formula & symmetry & case & method & work function Φ [eV] \\
\hline
Ga$_{3}$ZnHf$_{3}$(001) surface & No. 12 & 12.3 Å film & r2SCAN+SOC & 4.24 \\
Ni$_{5}$FeMn$_{4}$(110) surface & No. 12 & 7.7 Å film & LDA & 4.27 \\
Ti2Pt2Pd & P4/mbm & (100) surface, 10.9 Å film & HSE & 4.29 \\
Sr$_{2}$TeH$_{2}$(100) surface & No. 139 & 6.2 Å film & r²SCAN & 3.24 \\